Calculated properties

* substitutionally Cl-doped Zn2SnO4 (P4122) (6.25% of O sites, 3.1×10²¹ cm⁻³), periodic array of neutral dopants, site beside 3 Zn and 1 Sn, at the undoped r2SCAN lattice, no spin-orbit coupling: r2SCAN meta-GGA (remark: not checked against measurements) free electrons per dopant 1
* molybdenum-doped In2O3 (Ia-3) containing 4.8×10²⁰ cm⁻³ of substitutional Mo_In (1.56% of that sublattice), periodic neutral impurity centers of point group -3, first coordination shell of 6 O, pristine r2SCAN lattice vectors, non-SOC calculation: r2SCAN meta-GGA (remark: not checked against measurements; another form is close in energy, and other methods may prefer it; one dopant per cell can't show mixed charge states; dopant states pin the Fermi level, so the carrier count is an estimate) free electrons per dopant 0.36
* fluorine-doped c-SrTiO3 (Pm-3m) (F on 2.08% of O sites, 1.0×10²¹ F atoms per cm³), neutral dopants in a periodic supercell, undoped r2SCAN lattice parameters, without SOC: r2SCAN meta-GGA (remark: not checked against measurements; forms that distort the whole host were lower) free electrons per dopant 1
* silicon-doped c-BN (F-43m) (Si on 3.12% of B sites, 2.7×10²¹ Si atoms per cm³), neutral dopants in a periodic supercell, undoped r2SCAN lattice parameters, without SOC: LAK on r2SCAN geometries (remark: not checked against measurements) free electrons per dopant 1
* cerium-doped c-SrTiO3 (Pm-3m) (Ce on 6.25% of Sr sites, 1.0×10²¹ Ce atoms per cm³), neutral dopants in a periodic supercell, undoped r2SCAN lattice parameters, without SOC: r2SCAN meta-GGA (remark: not checked against measurements; forms that distort the whole host were lower; one dopant per cell can't show mixed charge states) free electrons per dopant 1
* ZnO:P (P63mc, [P] = 2.6×10²¹ cm⁻³, 6.25% of Zn sites), q = 0 dopants in a periodic supercell, undoped-host r2SCAN lattice parameters, site symmetry Cs, scalar-relativistic: HSE06 on r2SCAN geometries (remark: not checked against measurements; one dopant per cell can't show mixed charge states) free electrons per dopant 1